rev-vdW-DF2 gives AlI3 on Al/Rh-terminated RhAl(110) in the presence of preadsorbed iodine (4.9 × 10¹⁴ atoms/cm²) (slab cell with a surface area of 1.01 nm²) (remark: an adsorbed state may be short-lived) a nearest surface Rh distance from adsorbate Al of 2.47 Å, a nearest surface Al distance from adsorbate I of 2.95 Å and a maximum Al–I bond distance in the adsorbate of 2.68 Å.